Simulation summary

pyrochlore Gd2O7Ru2 was studied in DFT (r2SCAN), where its √⟨u²⟩ per Cartesian component for Gd at 298 K equals 0.076 Å, its √⟨u²⟩ per Cartesian component for Ru at 298 K equals 0.052 Å and its √⟨u²⟩ per Cartesian component for O at 298 K equals 0.073 Å.

Within DFT (r2SCAN), KInF4 (space group Pnma) is found to have a √⟨u²⟩ per Cartesian component for K at 298 K of 0.140 Å, a √⟨u²⟩ per Cartesian component for In at 298 K of 0.099 Å and a √⟨u²⟩ per Cartesian component for F at 298 K of 0.149 Å.

Within r2SCAN+U, BaMn3(PO4)3 (space group Imma) is found to have a √⟨u²⟩ per Cartesian component for Ba at 298 K of 0.089 Å, a √⟨u²⟩ per Cartesian component for Mn at 298 K of 0.081 Å, a √⟨u²⟩ per Cartesian component for P at 298 K of 0.070 Å and a √⟨u²⟩ per Cartesian component for O at 298 K of 0.092 Å.

Within DFT (r2SCAN), AlP (space group P42/mnm) is found to have a √⟨u²⟩ per Cartesian component for Al at 298 K of 0.090 Å and a √⟨u²⟩ per Cartesian component for P at 298 K of 0.086 Å.

BaCaP2Zn (space group Cmc21) was studied in r2SCAN+rVV10, where its √⟨u²⟩ per Cartesian component for Ba at 298 K equals 0.105 Å, its √⟨u²⟩ per Cartesian component for Ca at 298 K equals 0.107 Å, its √⟨u²⟩ per Cartesian component for Zn at 298 K equals 0.106 Å and its √⟨u²⟩ per Cartesian component for P at 298 K equals 0.100 Å.

K3PS4 (space group Pnma) was studied in r2SCAN+rVV10, where its √⟨u²⟩ per Cartesian component for K at 298 K equals 0.167 Å, its √⟨u²⟩ per Cartesian component for P at 298 K equals 0.115 Å and its √⟨u²⟩ per Cartesian component for S at 298 K equals 0.142 Å.

Within DFT (r2SCAN), In2Mg4N (space group I41/amd) is found to have a √⟨u²⟩ per Cartesian component for Mg at 298 K of 0.102 Å, a √⟨u²⟩ per Cartesian component for In at 298 K of 0.090 Å and a √⟨u²⟩ per Cartesian component for N at 298 K of 0.082 Å.

Within DFT (r2SCAN), Al2CaZn2 (space group I4/mmm) is found to have a √⟨u²⟩ per Cartesian component for Ca at 298 K of 0.097 Å, a √⟨u²⟩ per Cartesian component for Zn at 298 K of 0.093 Å and a √⟨u²⟩ per Cartesian component for Al at 298 K of 0.091 Å.

Within r2SCAN+rVV10, ScSe3Si (space group R-3) is found to have a √⟨u²⟩ per Cartesian component for Sc at 298 K of 0.103 Å, a √⟨u²⟩ per Cartesian component for Si at 298 K of 0.097 Å and a √⟨u²⟩ per Cartesian component for Se at 298 K of 0.101 Å.

O3VY (space group P63cm) was studied in r2SCAN+U, where its √⟨u²⟩ per Cartesian component for Y at 298 K equals 0.062 Å, its √⟨u²⟩ per Cartesian component for V at 298 K equals 0.066 Å and its √⟨u²⟩ per Cartesian component for O at 298 K equals 0.074 Å.

As4Ba3Cu2Zn2 (space group P-3m1) was studied in r2SCAN+rVV10, where its √⟨u²⟩ per Cartesian component for Ba at 298 K equals 0.094 Å, its √⟨u²⟩ per Cartesian component for Cu at 298 K equals 0.099 Å, its √⟨u²⟩ per Cartesian component for Zn at 298 K equals 0.107 Å and its √⟨u²⟩ per Cartesian component for As at 298 K equals 0.089 Å.

Within DFT (r2SCAN), Ac3Ga5O14Pb (space group P321) is found to have a √⟨u²⟩ per Cartesian component for Pb at 298 K of 0.073 Å, a √⟨u²⟩ per Cartesian component for Ga at 298 K of 0.078 Å, a √⟨u²⟩ per Cartesian component for Ac at 298 K of 0.079 Å and a √⟨u²⟩ per Cartesian component for O at 298 K of 0.104 Å.

Within r2SCAN+rVV10, MgAs2Te4 (space group R-3m) is found to have a √⟨u²⟩ per Cartesian component for Mg at 298 K of 0.119 Å, a √⟨u²⟩ per Cartesian component for As at 298 K of 0.127 Å and a √⟨u²⟩ per Cartesian component for Te at 298 K of 0.106 Å.

DySe2Tl (space group R-3m) was studied in r2SCAN+rVV10, where its √⟨u²⟩ per Cartesian component for Tl at 298 K equals 0.148 Å, its √⟨u²⟩ per Cartesian component for Dy at 298 K equals 0.093 Å and its √⟨u²⟩ per Cartesian component for Se at 298 K equals 0.097 Å.

cherepanovite (AsRh) was studied in DFT (r2SCAN), where its √⟨u²⟩ per Cartesian component for Rh at 298 K equals 0.076 Å and its √⟨u²⟩ per Cartesian component for As at 298 K equals 0.070 Å.

Within DFT (r2SCAN), Bi2MoO6 (space group Pca21) is found to have a √⟨u²⟩ per Cartesian component for Bi at 298 K of 0.086 Å, a √⟨u²⟩ per Cartesian component for Mo at 298 K of 0.069 Å and a √⟨u²⟩ per Cartesian component for O at 298 K of 0.102 Å.

Within DFT (r2SCAN), Ba4Cu3SnO9 (space group Pm-3n) is found to have a √⟨u²⟩ per Cartesian component for Ba at 298 K of 0.076 Å, a √⟨u²⟩ per Cartesian component for Cu at 298 K of 0.070 Å, a √⟨u²⟩ per Cartesian component for Sn at 298 K of 0.056 Å and a √⟨u²⟩ per Cartesian component for O at 298 K of 0.090 Å.

Within DFT (r2SCAN), SrSbO2Cl (space group Cmcm) is found to have a √⟨u²⟩ per Cartesian component for Sr at 298 K of 0.095 Å, a √⟨u²⟩ per Cartesian component for Sb at 298 K of 0.082 Å, a √⟨u²⟩ per Cartesian component for O at 298 K of 0.096 Å and a √⟨u²⟩ per Cartesian component for Cl at 298 K of 0.122 Å.

6H-Ba3DyO9Ru2 was studied in DFT (r2SCAN), where its √⟨u²⟩ per Cartesian component for Ba at 298 K equals 0.092 Å, its √⟨u²⟩ per Cartesian component for Dy at 298 K equals 0.061 Å, its √⟨u²⟩ per Cartesian component for Ru at 298 K equals 0.058 Å and its √⟨u²⟩ per Cartesian component for O at 298 K equals 0.097 Å.

InLuO3 (space group P63cm) was studied in DFT (r2SCAN), where its √⟨u²⟩ per Cartesian component for Lu at 298 K equals 0.064 Å, its √⟨u²⟩ per Cartesian component for In at 298 K equals 0.065 Å and its √⟨u²⟩ per Cartesian component for O at 298 K equals 0.076 Å.

Al3ClLi4O12Si3 (space group P-43n) was studied in DFT (r2SCAN), where its √⟨u²⟩ per Cartesian component for Li at 298 K equals 0.121 Å, its √⟨u²⟩ per Cartesian component for Al at 298 K equals 0.076 Å, its √⟨u²⟩ per Cartesian component for Si at 298 K equals 0.072 Å, its √⟨u²⟩ per Cartesian component for O at 298 K equals 0.089 Å and its √⟨u²⟩ per Cartesian component for Cl at 298 K equals 0.137 Å.

CaMnTi(PO4)3 (space group Cc) was studied in r2SCAN+U, where its √⟨u²⟩ per Cartesian component for Ca at 298 K equals 0.108 Å, its √⟨u²⟩ per Cartesian component for Mn at 298 K equals 0.075 Å, its √⟨u²⟩ per Cartesian component for Ti at 298 K equals 0.069 Å, its √⟨u²⟩ per Cartesian component for P at 298 K equals 0.071 Å and its √⟨u²⟩ per Cartesian component for O at 298 K equals 0.113 Å.

Within DFT (r2SCAN), AlFeS7Tb3 (space group P63) is found to have a √⟨u²⟩ per Cartesian component for Tb at 298 K of 0.093 Å, a √⟨u²⟩ per Cartesian component for Fe at 298 K of 0.107 Å, a √⟨u²⟩ per Cartesian component for Al at 298 K of 0.088 Å and a √⟨u²⟩ per Cartesian component for S at 298 K of 0.090 Å.

GaOSc3 (space group Cmcm) was studied in DFT (r2SCAN), where its √⟨u²⟩ per Cartesian component for Sc at 298 K equals 0.073 Å, its √⟨u²⟩ per Cartesian component for Ga at 298 K equals 0.085 Å and its √⟨u²⟩ per Cartesian component for O at 298 K equals 0.075 Å.